First-principles data

a single Cl atom inserted into amorphous Ti35Al15N50 (in one cell, at the most stable site, with nearby atoms Ti 2.39, Ti 2.47, Ti 2.52, Al 2.71, N 2.72, Ti 2.90, Ti 2.95 Å away) was studied in r2SCAN (remark: a most stable site has a host atom moved to another place, and a lower one may have been missed; a learned potential made the glass), where its ω_min of the three Cl vibrational modes in the frozen-host approximation equals 238 cm⁻¹, its rigid-host ν_vib(Cl) for the middle of the three modes equals 286 cm⁻¹ and its frequency of the highest of three localized Cl vibrations with the host held fixed equals 310 cm⁻¹.
a single Cl atom inserted into amorphous W2C (in one cell, at the most stable site, with nearby atoms W 2.36, W 2.36, W 2.44, W 2.50, C 2.63, W 2.88 Å away) was studied in r2SCAN (remark: a most stable site has a host atom moved to another place, and a lower one may have been missed; a learned potential made the glass), where its ω_min of the three Cl vibrational modes in the frozen-host approximation equals 294 cm⁻¹, its rigid-host ν_vib(Cl) for the middle of the three modes equals 324 cm⁻¹ and its frequency of the highest of three localized Cl vibrations with the host held fixed equals 378 cm⁻¹.